Calculated properties

a-SiO2 slab with 4.1 surface OH per nm², reaction [C4H10O2Si]H* + HfCp(NMe2)3 → [C4H10O2Si]Hf(C5H5)(NMe2)2* + HNMe2 (HfCp(NMe2)3 = (cyclopentadienyl)tris(dimethylamido)hafnium) at a full inhibitor layer of butyltrihydroxysilane (bound by Si(nBu)(OH)3 + H* → SiC4H11O2* + H2O; 2.8 per nm²), 1.45 nm² cell, gas at 10 Pa | transition-state theory on r2SCAN+rVV10 (remark: not checked against measurements; from a constrained structure, not a true saddle; one patch of a glass that a learned potential made; the slab has a lower form; the true top may be higher; with estimated vibrations) | Arrhenius activation energy of the surface reaction starting from the adsorbed state at 250 °C: 0.68 eV | base-10 logarithm of the Arrhenius A factor for reaction from the adsorbed precursor state in s⁻¹ at 250 °C: 10.2 | log10 of the first-order rate constant for reaction of the adsorbed species, in s⁻¹, at 250 °C: 3.7 | common logarithm of the rate coefficient for the reverse process (per second) at 250 °C: -0.3 | decadic logarithm of the reaction probability per incident molecule at 250 °C: -6.9